Calculated properties

| crystal | space group | theory | band gap energy Eg at T = 300 K (phonons calculated with r2SCAN) [eV] |
|---|---|---|---|
| HgBeTe2 | I-42d | HSE06's gap, shifted by Allen-Heine-Cardona theory (r2SCAN) and a learned potential's expansion (of a structure that only it relaxed) | 1.69 |